{"formula": "(-111)-oriented monoclinic HfO2 after surface hydroxylation (2.3 × 10¹⁴ terminal and 2.3 × 10¹⁴ bridging OH groups/cm²)", "case": "surface Hf atom (bonded to 6 O, and to Cl of the adsorbate; 1.8 Å below the adsorbate-free surface's top heavy atom; one of 3 alike) beside the adsorbed product of the step O-H* + MoCl5 → O-MoCl4* + HCl, θ = 0.76 nm⁻²", "xc": "PBEsol ΔSCF on r²SCAN+rVV10 geometries", "remark": "its lab check passed, but had no case like this; its calibration, in a metal, may not carry over; the product may have lower forms; less sure for a transition metal in a compound", "Hf 4f7/2 BE (vs. E_vac of the adsorbate-free surface, one-point calibration to experiment) [eV]": 21.18}
{"formula": "Si-face 4H-SiC(0001) with 1 ML of H in on-top sites", "case": "Hf atom (in C6H18HfN3; bonded to 3 N, and to Si of the surface) of the adsorbed product of the step Si-H* + Hf(NMe2)4 → Si-Hf(NMe2)3* + HNMe2, θ = 1.02 nm⁻²", "xc": "PBEsol ΔSCF on r²SCAN+rVV10 geometries", "remark": "its lab check passed, but had no case like this; its calibration, in a metal, may not carry over; the product may have lower forms; less sure for a transition metal in a compound", "Hf 4f7/2 BE (vs. E_vac of the adsorbate-free surface, one-point calibration to experiment) [eV]": 20.36}